Calculated properties

Compound	System	Theory	Remark	net Ir growth per cycle at 300 °C [atoms/nm²]	net Ir growth per cycle at 400 °C [atoms/nm²]
thermal ALD of Ir on Ir(211) using Ir(acac)3 and Si₂H₆	doses: 10 Pa for 2 s then 100 Pa for 10 s, with 5 s purges, acac: acetylacetonate	a mean-field microkinetic model on optB88-vdW//rev-vdW-DF2 (worse than guessing on published processes)	this model missed its lab check; every site acts as a step edge in the model; the model has no sink for the precursor's carbon, so any that stays limits growth; no growth of Ir, with solid Ir3Si4 favoured; that may be false, as this functional puts deposition too far uphill	0.00	0.00